Calculated properties

At the r2SCAN+rVV10 shifted to the HSE06 gap level, PtTiS$_4$ [C2/m] shows a static index of refraction (electronic only) of 3.59, an optical permittivity ε$_{opt}$ of 12.9, a refractive index at 589 nm of 3.21, a birefringence in the long-wavelength limit of 0.854, a Δn(589 nm) of 1.928 and a direct-transition absorption onset at α = 1 × 10⁴ cm⁻¹ of 1.28 eV.
At the HSE level, Y$_2$MnGe$_4$O$_{12}$ [Cmme] shows a theoretical band gap E$_g$ of 3.4 eV.